Simulation summary

With r²SCAN, we obtain for K3Cr(O2)4 [#121] a hole mass (in the ab plane) of 4.0 m_e and a hole mass (along c) of 38 m_e. Calculations on SrB2Se6 [#64] with r2SCAN+rVV10 yield a hole mass (along a) of 0.44 m_e, a hole mass (along c) of 0.49 m_e and a hole mass (along b) of 0.89 m_e.